When HfTi$_2$NbN$_4$ (P$\bar{6}$m2) is calculated with WC, the density of states within about 0.2 eV of the Fermi level is 0.422 states/eV per atom.